DFT results

Compound, Symmetry, Theory, Remark, Volume [Å³ per atom]
Sc₆Cr₂InS₃, #12, HSE06, not the ground state, 20